First-principles data

| Compound | Case | Theory | Remark | Result |
|---|---|---|---|---|
| reduced-density amorphous InGaZnO4 (ρ = 5.24 g cm⁻³) | Zn atom (neighbours O at 1.92, 1.95, 1.95 and 2.20 Å; nearest metal Zn at 2.83 Å), pristine, quenched model 8 | r²SCAN | not checked against measurements; a learned potential made the glass | Zn 1s binding energy shift without final-state effects, relative to the Zn average in the defect-free film 0.00 eV |
| amorphous In-Zn oxide (In:Zn = 1:5) | Zn atom (bonded to 4 O; 3.30 Å from the defect) at an O vacancy holding two H (charge +2; as one H on metal and a hydroxyl; the missing O was bonded to 1 In and 3 Zn; nearest metals Zn at 1.9 Å, Zn at 2.2 Å, In at 2.3 Å, Zn at 2.8 Å and Zn at 3.1 Å) | r²SCAN | not checked against measurements; a learned potential made the glass; without the cell's charged background, about 0.2 eV higher per unit of positive charge; with the core hole its sign may differ | Zn 1s binding energy shift without final-state effects, relative to the Zn average in the defect-free film 0.68 eV; initial-state ΔBE(Zn 1s) vs. the same atom without the defect 0.08 eV |
| amorphous Ga-Zn oxide (Ga:Zn = 1:5) | Zn atom (with a share of the trapped electrons; neighbours O at 2.02, 2.03 and 2.10 Å; nearest metal Ga at 2.52 Å; 1.68 Å from the defect) at an O vacancy (charge 0; the missing O was bonded to 1 Ga and 2 Zn; nearest metals Ga at 1.6 Å, Zn at 1.7 Å, Zn at 2.4 Å, Zn at 2.8 Å and Zn at 2.8 Å) | r²SCAN | not checked against measurements; a learned potential made the glass; with the core hole its sign may differ | Zn 1s binding energy shift without final-state effects, relative to the Zn average in the defect-free film 0.22 eV; initial-state ΔBE(Zn 1s) vs. the same atom without the defect 0.77 eV |
| amorphous mixed oxide of indium, gallium and zinc in the atomic proportions 2:1:1 | Zn atom (bonded to 3 O; 3.19 Å from the defect) at interstitial H (charge +1; as a hydroxyl; nearest metals In at 2.5 Å, Ga at 2.7 Å, In at 2.7 Å, In at 2.8 Å and In at 3.1 Å) | r²SCAN | not checked against measurements; a learned potential made the glass; without the cell's charged background, about 0.2 eV higher per unit of positive charge; with the core hole its sign may differ | Zn 1s binding energy shift without final-state effects, relative to the Zn average in the defect-free film 0.49 eV; initial-state ΔBE(Zn 1s) vs. the same atom without the defect 0.06 eV |
| amorphous mixed oxide of indium, gallium and zinc in the atomic proportions 1:1:4 | Zn atom (bonded to 4 O; 3.44 Å from the defect) at an O vacancy holding one H (charge -1; as H on metal; the missing O was bonded to 1 In, 1 Ga and 2 Zn; nearest metals Zn at 1.6 Å, In at 1.6 Å, Zn at 2.1 Å, Zn at 2.4 Å and Ga at 2.9 Å) | r²SCAN | not checked against measurements; a learned potential made the glass; it may ionize in a larger cell; metals trap two of the electrons, and in HSE06 such forms are almost never as stable as charge +1; without the cell's charged background, about 0.2 eV higher per unit of positive charge; with the core hole its sign may differ | Zn 1s binding energy shift without final-state effects, relative to the Zn average in the defect-free film 0.31 eV; initial-state ΔBE(Zn 1s) vs. the same atom without the defect 0.20 eV |